4H-carborundum, Bi_Si-V_Si complex, in the lowest form on its migration path by HSE06 hybrid DFT (remark: a rival form or path lies close; the supercell may bias an open shell's anisotropy; not checked against measurements) → algebraically smallest eigenvalue of Pij, the elastic dipole tensor, in the +1 charge state with EF at the valence-band edge (positive if the crystal expands) -14.0 eV, elastic dipole tensor, middle principal component, q = +1, EF at VBM, positive if the defect expands the lattice 4.4 eV, P1 in the +1 charge state for EF = Ev (elastic dipole principal values ordered P1 ≥ P2 ≥ P3, positive for dilatation of the crystal) 15.2 eV
sapphire (aluminium oxide), W_Al center, in its lowest form at each charge by DD-r2SCAN (remark: the supercell may bias an open shell's anisotropy; not checked against measurements) → algebraically smallest eigenvalue of Pij, the elastic dipole tensor, in the +2 charge state with EF at the valence-band edge (positive if the crystal expands) 8.1 eV, elastic dipole tensor, middle principal component, q = +2, EF at VBM, positive if the defect expands the lattice 12.1 eV, P1 in the +2 charge state for EF = Ev (elastic dipole principal values ordered P1 ≥ P2 ≥ P3, positive for dilatation of the crystal) 26.4 eV
monoclinic hafnium dioxide (space group P2₁/c, No. 14), Hᵢ center, in its lowest form at each charge by HSE06 hybrid DFT (remark: not checked against measurements) → algebraically smallest eigenvalue of Pij, the elastic dipole tensor, in the -1 charge state with EF at the valence-band edge (positive if the crystal expands) -2.3 eV, elastic dipole tensor, middle principal component, q = -1, EF at VBM, positive if the defect expands the lattice 2.9 eV, P1 in the -1 charge state for EF = Ev (elastic dipole principal values ordered P1 ≥ P2 ≥ P3, positive for dilatation of the crystal) 8.9 eV
w-aluminium nitride, B_Al center, in its lowest form at each charge by r2SCAN meta-GGA (remark: not checked against measurements) → lowest principal value of the force dipole tensor at defect charge q = 0 (positive when it dilates the crystal) -13.6 eV, intermediate eigenvalue of the elastic dipole tensor in charge state 0 (positive for lattice expansion) -13.6 eV, largest eigenvalue of the defect force-dipole tensor at charge 0 (positive when the defect expands the lattice) -12.3 eV
diamond cubic elemental silicon, Al_Si-Oᵢ complex, in its lowest form at each charge by r2SCAN meta-GGA → algebraically smallest eigenvalue of Pij, the elastic dipole tensor, in the -1 charge state with EF at the valence-band edge (positive if the crystal expands) 5.5 eV, elastic dipole tensor, middle principal component, q = -1, EF at VBM, positive if the defect expands the lattice 5.7 eV, P1 in the -1 charge state for EF = Ev (elastic dipole principal values ordered P1 ≥ P2 ≥ P3, positive for dilatation of the crystal) 18.0 eV
wurtzite GaN (space group P63mc), Ni on Ga's site, in its lowest form at each charge by HSE06 hybrid DFT (remark: not checked against measurements) → lowest principal value of the force dipole tensor at defect charge q = 0 (positive when it dilates the crystal) -0.9 eV, intermediate eigenvalue of the elastic dipole tensor in charge state 0 (positive for lattice expansion) -0.9 eV, largest eigenvalue of the defect force-dipole tensor at charge 0 (positive when the defect expands the lattice) -0.8 eV